DFT results

Q: What does PBE give for PdZn (space group P2<sub>1</sub>3, no. 198)?
A: The computed band-gap energy is 0.0 eV.

Task: estimate the HSE06 result for Tl2AgBSe4 (space group P-1).
Answer: computed smallest direct band-gap energy E<sub>g</sub>,dir 1.85 eV

Task: estimate the r2SCAN result for Al<sub>2</sub>Si<sub>2</sub>O<sub>7</sub> (space group P-1, no. 2).
Answer: bulk modulus K 154 GPa

Q: What does r2SCAN give for Ca<sub>2</sub>Rh<sub>3</sub>Al (space group R-3m, no. 166)?
A: The computed band-gap energy is 0.0 eV.

Task: estimate the r2SCAN result for LiRh<sub>3</sub>B (space group Pm-3m, no. 221).
Answer: theoretical density 8.22 g/cc, energy above the convex hull of competing phases 235 meV/atom, cohesive energy (E<sub>coh</sub>) 4.95 eV atom⁻¹ and N(E<sub>F</sub>) 0.88 per eV per atom

Task: estimate the r2SCAN result for Al3BN4 (space group Pm).
Answer: theoretical density 3.31 g/cc, energy above the convex hull of competing phases 231 meV/atom and cohesive energy (E<sub>coh</sub>) 5.85 eV atom⁻¹

Q: What does r²SCAN+rVV10 give for Tl<sub>4</sub>OCl<sub>2</sub> (space group P4/mmm, no. 123)?
A: The theoretical density is 7.20 g/cc, the energy above the convex hull of competing phases is 108 meV/atom and the cohesive energy (E<sub>coh</sub>) is 3.00 eV atom⁻¹.

Q: What does r2SCAN give for SrZn2N2 (space group P-3m1)?
A: The magnetic moment is 0.0 μB per atom.

Q: What does r2SCAN give for Na3FeO2 (space group Imm2)?
A: The V/N is 17 A^3/atom.

Q: What does r2SCAN give for RhPdGa (space group Pnma) (remark: the crystal is unstable)?
A: The reaction energy for loss of gallium as a solid is 1.39 eV atom⁻¹.

Task: estimate the HSE06 result for CaAlGeH (space group P3m1).
Answer: computed smallest direct band-gap energy E<sub>g</sub>,dir 1.78 eV

Task: estimate the HSE06 result for Hf3Te2S2Br4 (space group P2/m).
Answer: computed smallest direct band-gap energy E<sub>g</sub>,dir 0.55 eV

Task: estimate the r2SCAN result for Ba<sub>2</sub>AgAuBi<sub>2</sub> (space group Pmmn, no. 59).
Answer: formation energy -0.9 eV atom⁻¹

Q: What does r2SCAN give for KPd2Tl (space group P63/mmc)?
A: The formation energy is -0.2 eV atom⁻¹.

Task: estimate the r2SCAN result for NaLaTc2O6 (space group R32).
Answer: V/N 12 A^3/atom

Task: estimate the r2SCAN result for LiLaMn<sub>5</sub>Ge<sub>4</sub> (space group Cmmm, no. 65).
Answer: theoretical density 5.88 g/cc, energy above the convex hull of competing phases 41 meV/atom, cohesive energy (E<sub>coh</sub>) 3.76 eV atom⁻¹ and N(E<sub>F</sub>) 0.46 per eV per atom

Q: What does HSE06 give for Cs<sub>3</sub>(N<sub>3</sub>)Se (space group P-42<sub>1</sub>m, no. 113)?
A: The computed band-gap energy is 2.5 eV.

Task: estimate the r²SCAN+U result for β2-Na₂UF₆.
Answer: maximum local magnetic moment 1.67 μB and saturation magnetisation μ_0M_s 0.00 T

Q: What does r2SCAN give for Ba2Ag2W3O12 (space group P1)?
A: The theoretical density is 6.00 g/cc and the cohesive energy (E<sub>coh</sub>) is 5.82 eV atom⁻¹.

Task: estimate the r²SCAN+U result for CaIrO3-type NaNiF<sub>3</sub>.
Answer: theoretical density 4.18 g/cc and energy above the convex hull of competing phases 14 meV/atom

Task: estimate the PBE result for kagome Fe3Sn2 (space group R-3m).
Answer: formation energy 0.0 eV atom⁻¹

Task: estimate the r²SCAN+U result for Sr<sub>2</sub>NiUO<sub>6</sub> (space group C2/m, no. 12).
Answer: magnetic moment 0.0 μB per atom

Task: estimate the r²SCAN+rVV10 result for EuBi<sub>3</sub>O<sub>4</sub>Br<sub>4</sub> (space group P4mm, no. 99).
Answer: theoretical density 7.76 g/cc, energy above the convex hull of competing phases 3 meV/atom, cohesive energy (E<sub>coh</sub>) 3.93 eV atom⁻¹ and N(E<sub>F</sub>) 0.22 per eV per atom

Task: estimate the HSE06 result for BaSrHf2O6 (space group Cmcm).
Answer: computed band-gap energy 5.4 eV

Task: estimate the PBE result for TiIr (space group P4/mmm, no. 123).
Answer: shear modulus 79.9 GPa and elastic modulus 215 GPa

Q: What does r²SCAN+U give for BiCoAsO<sub>6</sub> (space group P312, no. 149)?
A: The formation energy is -1.3 eV atom⁻¹.

Task: estimate the r²SCAN+rVV10 result for MnCrO<sub>3</sub> (space group P-1, no. 2).
Answer: computed band-gap energy 1.0 eV

Q: What does r2SCAN give for Be<sub>2</sub>BPN<sub>4</sub> (space group I-4, no. 82)?
A: The theoretical density is 3.33 g/cc, the energy above the convex hull of competing phases is 30 meV/atom and the cohesive energy (E<sub>coh</sub>) is 5.73 eV atom⁻¹.

Q: What does HSE06 give for TaMoO<sub>4</sub> (space group I4<sub>1</sub>md, no. 109)?
A: The formation energy is -2.4 eV atom⁻¹.

Q: What does PBEsol+U+V give for VMo3O6 (space group Pc) (element: Mo)?
A: The mean Hubbard parameter U from linear-response calculations is 4.56 eV, the average metal–ligand intersite Hubbard V from linear response is 0.96 eV and the d character of the VBM (PBEsol+U+V) is 63 %.

Task: estimate the r2SCAN result for NaFe<sub>2</sub>O<sub>2</sub>N (space group Cc, no. 9).
Answer: maximum local magnetic moment 3.39 μB, saturation magnetisation μ_0M_s 0.00 T and energy advantage of parallel spin alignment over the best alternative arrangement -612 meV per magnetic atom

Q: What does r2SCAN give for BaMg<sub>5</sub>Sb<sub>4</sub> (space group Pmmn, no. 59)?
A: The computed band-gap energy is 0.9 eV.